{"compound": "Mg3SbN", "space_group": "P63/mmc", "method": "r2SCAN+rVV10", "density [g/cm³]": 3.92, "energy above competing phases [meV/atom]": 166, "cohesive energy [eV/atom]": 3.22, "states at Fermi level [per eV per atom]": 0.12}
{"compound": "CHAsO", "space_group": "P3m1", "method": "optB86b-vdW", "density [g/cm³]": 4.14, "energy above competing phases [meV/atom]": 561}
{"compound": "Pb3TiO6", "space_group": "R3", "method": "r²SCAN", "density [g/cm³]": 7.50, "energy above competing phases [meV/atom]": 76, "cohesive energy [eV/atom]": 4.77}
{"compound": "lanthanum niobium antimonide La3NbSb5", "space_group": "P63/mcm", "method": "r2SCAN+rVV10", "density [g/cm³]": 7.47, "energy above competing phases [meV/atom]": 42, "cohesive energy [eV/atom]": 4.80, "states at Fermi level [per eV per atom]": 0.42}
{"compound": "scandium rhenium carbide Sc2Re2C3", "space_group": "C2/m", "method": "r²SCAN", "density [g/cm³]": 9.37, "energy above competing phases [meV/atom]": 1, "cohesive energy [eV/atom]": 7.07, "states at Fermi level [per eV per atom]": 0.32}
{"compound": "Ba2SrNbO5(OH)", "space_group": "P21", "method": "r²SCAN", "density [g/cm³]": 5.46, "energy above competing phases [meV/atom]": 27, "cohesive energy [eV/atom]": 5.74}
{"compound": "Mg3Ru2 intermetallic", "space_group": "P4132", "method": "r²SCAN", "density [g/cm³]": 5.53, "energy above competing phases [meV/atom]": -136, "cohesive energy [eV/atom]": 3.68, "states at Fermi level [per eV per atom]": 0.36}
{"compound": "CoRuAl2 intermetallic", "space_group": "Fm-3m", "method": "GGA-PBE", "density [g/cm³]": 7.03, "energy above competing phases [meV/atom]": -13, "cohesive energy [eV/atom]": 5.29, "states at Fermi level [per eV per atom]": 0.51}